Crystal  Symmetry  Case  Functional  Remark  Result
AlCoMn2  F-43m  -  BEEF-vdW  doubtful: the moment doesn't fit the electron count, so bands are partly filled on this k-mesh  calculated energy of the lowest unoccupied state relative to the highest occupied state 0.000 eV
columbite-type SnO2  -  substitutional Mo impurity at the Sn site (MoSn), 1/8 substitution  revPBE0  -  calculated energy of the lowest unoccupied state relative to the highest occupied state 2.044 eV; total spin moment per cell 2 Bohr magnetons; maximum local spin moment 1.270 Bohr magnetons
CdI2-type HfSe2  -  substitutional Ga impurity at the Hf site (GaHf), 25% Ga-doped  DFT (r2SCAN)  -  calculated energy of the lowest unoccupied state relative to the highest occupied state 0.000 eV
rutile NiF2  P42/mnm  Sb substituting for Ni, 1 in 8  RS-DDH  doubtful: the k-mesh, or the interpolation on it, may be too coarse  calculated energy of the lowest unoccupied state relative to the highest occupied state 0.666 eV
HfSrO3  Cmcm  substitutional Na impurity at the Sr site (NaSr) (4-fold site), 25% Na-doped  hybrid DFT (HSE06)  -  calculated energy of the lowest unoccupied state relative to the highest occupied state 0.000 eV; total spin moment per cell 1 Bohr magnetons; maximum local spin moment 0.284 Bohr magnetons
SiGe  P-6m2  substitutional As impurity at the Ge site (AsGe) (site 1 of 3), 1/24 substitution  DFT (PBEsol)  doubtful: the moment doesn't fit the electron count, so bands are partly filled on this k-mesh  calculated energy of the lowest unoccupied state relative to the highest occupied state 0.000 eV
Al4Ga2As3Sb3  P3m1  neutral Ga-on-As antisite defect (GaAs) (next to 1 Al and 3 Ga), periodic cell with 48 atoms  DFT (r2SCAN)  doubtful: the moment doesn't fit the electron count, so bands are partly filled on this k-mesh  calculated energy of the lowest unoccupied state relative to the highest occupied state 0.000 eV
HgCd4SeTe4  I-4  substitutional In impurity at the Cd site (InCd), 25% In-doped  WC  -  calculated energy of the lowest unoccupied state relative to the highest occupied state 0.000 eV
FeCaTeO6  P312  neutral H interstitial (H_i), periodic cell with 27 atoms  r²SCAN0  -  calculated energy of the lowest unoccupied state relative to the highest occupied state 0.868 eV; total spin moment per cell 13 Bohr magnetons; maximum local spin moment 3.883 Bohr magnetons
AlGa3In4P8  Pm  neutral vacant In site (VIn) (site 1 of 4), periodic cell with 32 atoms  DFT (r2SCAN)  -  calculated energy of the lowest unoccupied state relative to the highest occupied state 0.000 eV
Ga3In2PSb4  Cm  -  hybrid DFT (HSE06)  -  calculated energy of the lowest unoccupied state relative to the highest occupied state 0.025 eV
W2SSeTe2  P3m1  Sb substituting for Te (site 1 of 2), 25% Sb  TASK  -  calculated energy of the lowest unoccupied state relative to the highest occupied state 0.000 eV
Ga5In3Se8  P3m1  -  rVV10  -  calculated energy of the lowest unoccupied state relative to the highest occupied state 0.021 eV
InRh5Sc4  P4/mmm  -  MS0  -  calculated energy of the lowest unoccupied state relative to the highest occupied state 0.000 eV
Ge6SSeTe4  Pm  substitutional Ga impurity at the Ge site (GaGe) (next to 1 S and 5 Te), 1/24 substitution  DFT (r2SCAN)  -  calculated energy of the lowest unoccupied state relative to the highest occupied state 0.000 eV
Nb2Ta2As5P3  Cm  neutral As-on-Ta antisite defect (AsTa) (next to 4 As, 1 Nb, 4 P and 2 Ta), periodic cell with 36 atoms  hybrid DFT (HSE06)  -  calculated energy of the lowest unoccupied state relative to the highest occupied state 0.000 eV
Ga4PAs3  Pm  neutral As self-interstitial (As_i), periodic cell with 32 atoms  hybrid DFT (HSE06)  -  calculated energy of the lowest unoccupied state relative to the highest occupied state 0.000 eV
Mn3NaO6  C2/m  substitutional S impurity at the O site (SO) (site 1 of 2), 1/18 substitution  revPBE0  doubtful  calculated energy of the lowest unoccupied state relative to the highest occupied state 0.000 eV
PdPtS4  P21/c  neutral vacant S site (VS) (next to 2 Pd and 1 S), periodic cell with 24 atoms  revPBE0  -  calculated energy of the lowest unoccupied state relative to the highest occupied state 1.331 eV
P4N3Cl11  R3  O substituting for N, 1 in 6  vdW-DF2  -  calculated energy of the lowest unoccupied state relative to the highest occupied state 0.756 eV
Ge2Si  P-3m1  Bi substituting for Ge (site 1 of 4), 1 in 24  DFT (PBEsol)  -  calculated energy of the lowest unoccupied state relative to the highest occupied state 0.000 eV; calculated max. energy gap near EF 0.209 eV
Rh2BaSi9  P-1  neutral vacant Rh site (VRh) (site 2 of 2), periodic cell with 48 atoms  DFT (PBEsol)  -  calculated energy of the lowest unoccupied state relative to the highest occupied state 0.000 eV
In2GaAl3Sb6  P-4m2  neutral Al interstitial, 24-atom cell  hybrid DFT (HSE06)  -  calculated energy of the lowest unoccupied state relative to the highest occupied state 0.000 eV
Yb2ZnS2Te2O14  P-1  -  DFT (PBEsol)  doubtful  calculated energy of the lowest unoccupied state relative to the highest occupied state 0.000 eV
Cd5InHg2Zn4S12  Cm  close pair  vdW-DF2  -  calculated energy of the lowest unoccupied state relative to the highest occupied state 0.000 eV
stannite-type SnHgCu2Te4  -  -  PBEsol+D3(BJ)  -  calculated energy of the lowest unoccupied state relative to the highest occupied state 0.000 eV
H2HgNCl  Pmma  neutral N self-interstitial (N_i), periodic cell with 40 atoms  HISS  -  calculated energy of the lowest unoccupied state relative to the highest occupied state 3.323 eV; total spin moment per cell 1 Bohr magnetons; maximum local spin moment 0.190 Bohr magnetons
VMgO3  Cmcm  substitutional N impurity at the O site (N_O) (2-fold site), 1/24 substitution  DFT (PBEsol)  -  calculated energy of the lowest unoccupied state relative to the highest occupied state 0.113 eV
In8PAs3Sb4  Pm  neutral As-on-Sb antisite defect (AsSb) (site 4 of 4), periodic cell with 32 atoms  hybrid DFT (HSE06)  -  calculated energy of the lowest unoccupied state relative to the highest occupied state 0.000 eV
Cd5S3Te2  R3m  -  DFT (LDA)  -  calculated energy of the lowest unoccupied state relative to the highest occupied state 0.000 eV
Ge2STe  Pmc21  Al substituting for Ge (next to 1 S), 1 in 16  DD-r²SCANH  doubtful: the step to a band edge, which was taken from another method's bands, may not hold here  calculated energy of the lowest unoccupied state relative to the highest occupied state 0.000 eV
Cd2Hg3Zn2Te7  P1  Au substituting for Hg (site 3 of 3), 1 in 6  BEEF-vdW  -  calculated energy of the lowest unoccupied state relative to the highest occupied state 0.000 eV